Calculated properties

formula & symmetry & case & theory & remark & result \\
\hline
the gas-phase ligand exchange WO2Cl2 + SiH2Cl2 → WH(O)2Cl + SiHCl3 & - & - & transition-state theory with Eckart tunneling on PBE0-D3(BJ)//ωB97X-D3(BJ) & not checked against measurements & log10 k at 100 °C (high-pressure limit, k in cm³ molecule⁻¹ s⁻¹) -28.5; log10 k at 200 °C (high-pressure limit, k in cm³ molecule⁻¹ s⁻¹) -25.7; log10 k at 300 °C (high-pressure limit, k in cm³ molecule⁻¹ s⁻¹) -23.8; log10 k at 400 °C (high-pressure limit, k in cm³ molecule⁻¹ s⁻¹) -22.5 \\
rupture of the Si-O bond in Si(OH)₃-OCH₃, a deposited SiO₂ cluster model, by H₃PO₄ (aq) & - & 3 extra explicit H2O, [etchant] = 1 M, associative pathway & PBE0-D3(BJ)/SMD//B3LYP-D4 & this method missed its lab check & Gibbs free energy of association of the separated reactants into the reactant complex at 25 °C 1.4 kJ/mol; Gibbs energy change from the separated reactants to the first intermediate (adduct) at 25 °C 44.9 kJ/mol; G(TS2) − G(separated reactants) for H transfer at 25 °C 62.5 kJ/mol; ΔG(separated reactants → adduct Int2) at 25 °C 45.4 kJ/mol; Gibbs energy ΔG of the post-reactive complex relative to the reactants at infinite separation (25 °C) 2.4 kJ/mol \\
elementary step cyclo[CH(SiCl₃)CHCHCHCH]* → (Cp)* + SiCl₃* on Sc/Si-terminated (010) ScSi in the c < a < b axis convention & - & - & RPBE//rev-vdW-DF2 & no saddle was found on the path & peak energy of the proposed reaction pathway with respect to the adsorbed reactant 0.00 eV; highest energy on the proposed pathway, relative to the vapour-phase reactant -0.27 eV \\
4H-silicon carbide & P6₃mc, hexagonal & F-S pair (Fᵢ–S_C), 4H polytype, charge +1, on the C site with 4 Si at 1.88 to 1.90 Å, atom: S with 4 Si at 2.10 to 2.25 Å and 1 F at 2.23 Å, part of the defect & HSE06 ΔSCF on r²SCAN geometries & such values missed their lab check, which had only other elements & S 2p core-level binding energy shift relative to substitutional S on the C site in charge state +2 -0.62 eV \\
non-crystalline In-Ga oxide of metal composition In:Ga = 1:2 & - & Ga atom (neighbours O at 1.81, 1.88 and 1.94 Å; H at 1.53 Å; nearest metal Ga at 3.04 Å; 1.53 Å from the defect) at an O vacancy holding two H (charge 0; as two H on metals; the missing O was bonded to 2 Ga; nearest metals Ga at 1.7 Å, Ga at 1.9 Å, Ga at 2.6 Å, In at 3.4 Å and In at 3.5 Å) & HSE06 ΔSCF on r²SCAN geometries & not checked against measurements; a learned potential made the glass; includes a lasting rearrangement of the glass & Ga 2p core-level binding energy shift relative to the Ga average in the defect-free film 0.04 eV \\
W(110) (clean surface) & - & surface W atom (bonded to 10 W, and to F of the adsorbate; level with the adsorbate-free surface's top heavy atom; one of 5 alike) beside reacted SF4 (split into S (on W) and 4 × F (on W)), θ = 0.88 nm⁻² & r²SCAN on r²SCAN+rVV10 geometries & other products may be lower & Bader effective charge of tungsten in the ground state 0.28 e; q_Bader(W) with the core hole (hole charge included) -0.27 e; max–min spread in initial-state W 4f7/2 chemical shifts among like atoms 0.19 eV \\
amorphous Ga-Zn oxide (Ga:Zn = 1:1) & - & Ga atom (bonded to 4 O; 3.36 Å from the defect) at an O vacancy (charge +2; the missing O was bonded to 4 Zn; nearest metals Zn at 2.3 Å, Zn at 2.5 Å, Zn at 2.7 Å, Zn at 2.7 Å and Ga at 3.3 Å) & HSE06 on r²SCAN geometries & such values missed their lab check; a learned potential made the glass & ⁷¹Ga C_Q -9.1 MHz \\
the aqueous cleavage of the Si-N bond of Si(OH)3-NHSi(OH)3 (a cluster model of silicon nitride) by two HF & - & 3 further explicit waters, etchant at 1 mol/L, its parts already together, associative path & ωB97M-V/SMD//B3LYP-D4 & this method missed its lab check; the change with temperature is unreliable; ωB97M-V's Si-N barriers are far below those from measured etch rates & ΔG‡(80 °C, largest rise from reactants or any earlier minimum) 47.9 kJ/mol; log10(k_Eyring/s⁻¹) per bond at 80 °C with 1 mol/L pre-associated etchant 5.8 \\
monoclinic zirconia & - & Sc-for-Zr substitution, total magnetic moment 1 μB for q = 0 and 0 μB for q = -1 & r2SCAN & the same atoms are lower as another defect; depends on the cell's size; from an extrapolated curve; such values missed their lab check & E(q = 0, R_eq of q = -1) − E(q = 0, R_eq of q = 0) 0.30 eV; S_HR in charge state 0, from the geometry of charge state -1 4.2 \\
monoclinic HfO2 & P21/c & Ta on Hf's site next to interstitial N, in its lowest form at each charge & HSE06 & the pair may not be bound; not checked against measurements & trace of the relaxation volume tensor for q = +2, E_F at the VBM -1.5 Å^3; relaxation volume for q = +2, E_F at the CBM -1.4 Å^3; linear strain dependence of the formation energy under in-plane biaxial tension on (001), defect charge +2, Fermi level pinned at the valence band edge 11 meV/%; strain derivative of the defect formation energy under uniaxial tension along [100], charge state +2, Fermi level at the VBM 71 meV/% \\
HZO & Pc, monoclinic & W-C pair (W_Hf–C_O), polar orthorhombic phase, Hf and Zr in alternate (001) planes, charge -1, spin 1/2, on the O site with 1 Hf and 2 Zr at a mean 2.11 Å, about C1 symmetry, nucleus: Zr with 6 O at 2.10 to 2.28 Å and 1 C at 2.15 Å, 3.53 Å from the atom with the most spin & HSE06 & hardly checked against measurements for such a metal; the isotropic part lacks core polarization & ⁹¹Zr dipolar hyperfine term T (A∥ = a_iso + 2T) 0.97 MHz \\
c-indium oxide & - & vacancy-Zr pair (V_In–Zr_In), charge -1, spin 1/2, on the In site with 6 O at a mean 2.18 Å and the In site with 6 O at a mean 2.19 Å, about C1 symmetry, nucleus: O with 3 In at 2.16 to 2.30 Å, with the most spin & r²SCAN on HSE06 geometries & this charge is never the stable one; in a test radical the isotropic part was over 25% off the all-electron value & isotropic hyperfine parameter a for ¹⁷O -89.1 MHz; uniaxial hyperfine constant b of the oxygen-17 nucleus (A∥ = a + 2b) -116 MHz \\
the reaction Si2H6* → 2 SiH3* on Ru/Si-terminated CsCl-type RuSi(110) precovered with 3.1 PF3 per nm² & - & 0.97 nm² cell & rev-vdW-DF2 & not checked against measurements; an adsorbate has partly split; it may split as it lands & energy change of the surface reaction, each species adsorbed on its own -0.31 eV \\
Ru(CH₂CHCHCH₂) on the (101̄5) surface of ruthenium precovered with 8.9 oxygen atoms per nm² & - & A = 1.35 nm² & optB88-vdW//rev-vdW-DF2 & the same calculation in rev-vdW-DF2 missed its lab check on clean surfaces; the layer rearranges into a higher form than its reference, and a lower one may exist; the search may have missed a lower arrangement of the layer & E_f [reference phases: Ru(s), CH₄(g), H₂(g)] 3.42 eV \\
wurtzite aluminum nitride & P6₃mc, hexagonal & Y-Hf pair (Y_Al–Hf_Al), charge-state-specific ground-state geometry & r2SCAN & not checked against measurements & trace of the relaxation volume tensor for q = +1, E_F at the VBM 20.4 Å^3; relaxation volume for q = +1, E_F at the CBM 27.2 Å^3; linear strain dependence of the formation energy under in-plane biaxial tension on (001), defect charge +1, Fermi level pinned at the valence band edge -412 meV/%; rate of change of the formation energy with uniaxial-stress tensile strain along [100], q = +1, Fermi energy at the valence band edge, lowest value over orientations -148 meV/%; upper limit over orientations of the formation energy vs. tensile strain slope, uniaxial stress along [100], charge +1, Fermi energy at the valence band edge -147 meV/% \\
amorphous InGaZnO_x (In/Ga/Zn molar ratio 2/3/1) & - & O atom (bonded to 1 Ga and 2 Zn at 1.77 to 1.88 Å), non-defective cell, melt-quench realization 7 & r²SCAN with semicore states & such values missed their lab check; a learned potential made the glass & ¹⁷O quadrupolar coupling constant C_Q 4.23 MHz \\
acetylacetonate adsorbed on Ir(100) & - & 1.19 nm² cell, acac: acetylacetonate & r²SCAN+rVV10//rev-vdW-DF2 & not checked against measurements; at best metastable in rev-vdW-DF2; lies above a mixture of thinner and denser layers in rev-vdW-DF2 & mean formation energy per adsorbate at 4.2 per nm², referenced to CH₄(g), H₂O(g) and H₂(g) 5.25 eV \\
non-crystalline Ga-Zn oxide of metal composition Ga:Zn = 2:1 & - & Zn atom (bonded to 4 O; 3.85 Å from the defect) at an O vacancy with one H 3.0 Å away (charge -1; as H on metal; the missing O was bonded to 2 Ga and 2 Zn; the metals nearest to the vacant site are Ga at 1.1 Å, Ga at 1.7 Å, Zn at 2.5 Å, Ga at 3.2 Å and Zn at 3.4 Å) & r2SCAN & such values missed their lab check; a learned potential made the glass; metals trap two of the electrons; includes a lasting rearrangement of the glass & C_Q(⁶⁷Zn) 37.7 MHz; EFG asymmetry parameter η 0.36 \\
atomic hydrogen (one atom) on free-standing pristine ML 1H-MoS₂ & - & atom at the site where it lands & rev-vdW-DF2 on r²SCAN+rVV10 geometries & - & magnetic moment from the integrated net spin density 1 Bohr magnetons \\
gas-phase reaction of copper N,N'-dimethylacetamidinate, Cu(Me-amd), with OH to form Cu(CH₃NC(CH₂)NCH₃) and H₂O & - & Me-amd: N,N'-dimethylacetamidinate & transition-state theory with Eckart tunneling on ωB97M-V//ωB97X-D3(BJ) & not checked against measurements; in ωB97M-V at 300 °C it's limited by collisions, so only an upper bound; overstated, as the saddle lies below the reactants; the pair may be trapped as a complex & log10 of the per-collision reaction probability at 100 °C in the high-pressure limit 0.0; log10 of the per-collision reaction probability at 200 °C in the high-pressure limit 0.0; log10 of the per-collision reaction probability at 300 °C in the high-pressure limit -0.2; log10 of the per-collision reaction probability at 400 °C in the high-pressure limit -0.6 \\
vitreous As₂Se₃ & - & reaction Se-Se + H2 → Se-H + H-Se of one molecule with one Se-Se bond, single Se–Se bond (2.37 Å) chosen for a low TS energy, attacked Se with 1 Se and 1 As neighbours, leaving Se with 1 Se and 1 As neighbours at an angle of 86° to the bond & r²SCAN+rVV10 & barely checked against measurements; a learned potential made the glass; other bonds change too; probably about 0.2 eV too low, to judge by coupled cluster on molecules & barrier height ΔE‡ relative to the infinitely separated molecule and glass 1.32 eV; activation energy E_a from the lowest-energy pre-reaction state at the bond 1.27 eV \\
the reaction Rh(EtCp)(cod)* → Rh(cyclo[CH2CH2CHCHCH2CHCHCH])(EtCp)* + H* on Rh(111) & - & cod: 1,5-cyclooctadiene & harmonic transition-state theory on rev-vdW-DF2 & this method missed its lab check on barriers; an adsorbate's ring lies on the surface, and has nearly left its metal & log10 of the reverse rate constant in s⁻¹ at 300 °C, per site at unit coverages -7.9 \\
polar o-ZrO₂ with 6.25% of the cations replaced by In and 1.56% of the O sites left vacant as compensation & - & film orientation (111), biaxial strain 0%, one Zr₃₀In₂O₆₃ SQS, switching path: uniform, via tetragonal & LDA & the same calculation in r2SCAN+rVV10 missed its lab check; real films switch at far lower fields & forward intrinsic coercive field (maximum-slope estimate from the switching path) 7.7 MV/cm; backward intrinsic coercive field (maximum-slope estimate from the switching path) 8.1 MV/cm \\
otherwise uncovered (110) surface of InAs & - & reaction CH3* + H* → CH4(g) (recombinative desorption) at two top atoms that face each other across a trough (In-CH3 and As-H), surface supercell of 1.57 nm² & r²SCAN+rVV10 & not checked against measurements & ΔE_rxn (separated products) -0.81 eV; reaction energy with products still adsorbed -1.01 eV; E_des of the gaseous product 0.20 eV \\
copper dialuminide & I4/mcm, tetragonal & C16 structure, uniaxial tension along [100], all other stress components relaxed & r2SCAN & - & minimum eigenvalue of the acoustic tensor at 8.8% tensile strain 1.8 GPa \\
diamond cubic Si & Fd-3m & Ga on Si's site next to interstitial Fe, in its lowest form at each charge & r2SCAN & - & lowest principal value of the elastic dipole tensor for q = +1, E_F = E_VBM (positive = expansive) 3.2 eV; intermediate principal value of the elastic dipole tensor (positive = expansive) for charge state +1, Fermi level at the VBM 4.6 eV; maximum eigenvalue of the elastic dipole tensor P_ij for q = +1 and E_F = E_VBM (positive = expansive) 5.6 eV \\
an extra Be atom in amorphous Ti35Al15N50 & - & relaxed from the largest voids, mean over sites & PBEsol on r²SCAN geometries & not checked against measurements; a learned potential made the glass; the glass settled further at some sites & E_sol (ref. bulk Be) -0.24 eV \\
amorphous WO3 & - & reaction W-O + H2 → W-H + H-O of one molecule with one W-O bond, at one 2.02 Å bond picked as typical, with the attacked W bonded to 5 O, and the leaving O to 2 W at an angle of 170° to the bond & rev-vdW-DF2 on r²SCAN+rVV10 geometries & the same calculation in r2SCAN+rVV10 missed its lab check on reaction energies; a learned potential made the glass; other bonds change too; its cells are open ones, with large voids; the search is unsure in glasses with a metal; reducing the cations instead may be far more favourable; the attacked bond doesn't fully break & energy change on reaction, starting from the free gas and the gas-free glass (negative when favoured) 0.67 eV \\
gas-phase abstraction TaH3Cp2 + O → TaH2Cp2 + OH & - & - & r²SCAN-D4 on a saddle from the learned potential OrbMol-v2 & not checked against measurements; DFT didn't confirm this saddle; strong spin-orbit coupling is left out & electronic energy of the transition state with respect to the separated reactants, triplet pathway -105.0 kJ/mol \\
aqueous cleavage of the Hf-O bond of Hf(OH)3-OZr(OH)3 (a cluster model of doped or mixed HfO2) by F⁻ & - & 3 additional explicit water molecules, 1 M etchant, pathway in which the metal first binds the incoming group & r²SCAN-D4/SMD//B3LYP-D4 & this method missed its lab check; the metal has fewer neighbors than in many solids, so may react far more easily than its film; the metal may hold too few waters; ωB97M-V's barriers on metals are below measured ones; forms with a further bridge, which can be much lower, were left out & ΔG‡(25 °C, largest rise from reactants or any earlier minimum) 51.0 kJ/mol; log₁₀(k_TST/s⁻¹) per bond (25 °C, [etchant] = 1 M) 3.9 \\
clean strained Si(001)-(2×1), ε_∥ = −3.0% & - & reaction 2 As (top layer) → As2(g) + a dimer vacancy (desorption of a group V dimer) at the two atoms of one dimer (bare As and bare As), surface supercell of 2.22 nm² & RPBE//r²SCAN+rVV10 & not checked against measurements & ΔE_rxn (separated products) 3.36 eV \\
amorphous InGaZnO_x (In/Ga/Zn molar ratio 3/1/1) & - & O atom (neighbours Ga at 1.92 Å (which has 5 O), In at 2.10 Å (5 O), In at 2.15 Å (6 O); 2.5 Å from the defect) at an O vacancy holding one H (charge -1; as H on metal; the missing O was bonded to 2 In and 1 Ga; nearest metals In at 2.0 Å, Ga at 2.2 Å, In at 2.3 Å, In at 3.4 Å and Ga at 3.6 Å) & r2SCAN & such values missed their lab check; a learned potential made the glass; metals trap two of the electrons, and in HSE06 such forms are almost never as stable as charge +1 & ¹⁷O quadrupolar coupling constant C_Q 3.96 MHz; EFG asymmetry parameter η 0.15 \\